Computed values

Q: What does r2SCAN+rVV10 give for a single Cu adatom on Mn-substituted Ru(0001) (Mn in 1/4 of the top layer) (remark: not checked against measurements; the added element's arrangement is assumed)?
A: The hopping diffusion barrier in the easiest direction is 0.354 eV.

Task: estimate the DFT-HSE06 result for O on N's site next to a vacancy of Ga in wurtzite GaN in P63mc (in its lowest form at each charge) (remark: not checked against measurements).
Answer: transition level above valence band (-1/-2) 1.88 eV, pressure coefficient of the transition level's height above the valence band (-1/-2) 3 meV/GPa and pressure coefficient of the transition level's depth below the conduction band (-1/-2) 35 meV/GPa

Task: estimate the RPBE result for AlN in P63mc (WZ structure, constant hydrostatic P = 4 GPa, (0001)[1-100] shear loading, other σij relaxed, stress and strain referenced to the unsheared crystal at P).
Answer: true shear stress (at 21% shear strain) 17.5 GPa, true shear stress (at 24.5% shear strain) 18.7 GPa, true shear stress (at 28% shear strain) 19.1 GPa, true shear stress (at 31.5% shear strain) 18.8 GPa and true shear stress (at 35% shear strain) 16.6 GPa

Task: estimate the r2SCAN ΔSCF result for an O atom (of a hydroxyl; neighbours Ga at 2.00 Å (which has 4 O), In at 2.28 Å (5 O), Zn at 2.37 Å (5 O); H at 0.974 Å; 0.97 Å from the defect) at interstitial H (charge +1; as a hydroxyl; nearest metals Ga at 2.4 Å, Zn at 2.8 Å, In at 2.8 Å, In at 3.4 Å and In at 3.5 Å) in a-In–Ga–Zn–O with cation ratio In:Ga:Zn = 2:3:1 (remark: a learned potential made the glass; without the cell's charged background, about 0.2 eV higher per unit of positive charge).
Answer: core-level O 1s binding-energy shift (relative to its element's mean in the defect-free film) 2.09 eV

Task: estimate the r2SCAN+rVV10//rev-vdW-DF2 result for the decomposition of surface-bound MoO(OH)Br2 to surface-bound MoOBr2 and OH on silicon-terminated tetragonal MoSi2(112) (remark: the same calculation in rev-vdW-DF2 missed its lab check; the surface itself rearranges).
Answer: activation barrier from the adsorbed reactant 0.12 eV

Q: What does DFT-r2SCAN give for wurtzite Al0.75Sc0.25N alloyed with B at 8.33% of the cation sites (zero stress, one Al32Sc12B4N48 SQS supercell, coherent switching path through the planar layered-hexagonal structure) (remark: the same calculation in r2SCAN+rVV10 missed its lab check; real films switch at far lower fields)?
A: The intrinsic coercive field from the path's steepest slope (forward) is 21.9 MV/cm and the intrinsic coercive field from the path's steepest slope (backward) is 24.7 MV/cm.

Q: What does ωB97X-D3(BJ) give for gaseous SnCl2Br2⁺ (doublet, cation of: dibromodichlorotin)?
A: The Hirshfeld charge on the Sn atom is 0.63 e, the Hirshfeld charge on each Cl atom is -0.01 e, the Hirshfeld charge on each Br atom is 0.19 e, the Hirshfeld spin population on the Sn atom is 0.01, the Hirshfeld spin population on each Cl atom is 0.00 and the Hirshfeld spin population on each Br atom is 0.50.

Q: What does one-shot HSE06 on r2SCAN+rVV10 orbitals and geometries give for an unsupported (110) slab of rutile TiO2 (space group P42/mnm) containing 6 cation layers (clean slab) (remark: not checked against measurements; one-shot gaps come out too wide in this compound; the k-mesh can miss a band edge)?
A: The electron affinity (mean of both faces) is 4.34 eV and the theoretical band gap (counting any surface states) is 3.97 eV.